MgZnCl<sub>4</sub> in P2/m, No. 10, constrained to the CdZnCl<sub>4</sub> lattice by PBE+D3(BJ) => static dielectric constant 8
high quartz (SiO<sub>2</sub>) by DFT (PBEsol) => static dielectric constant 5 [experimental value: SiO2 (amorphous): static permittivity = 3.9 (298 K)]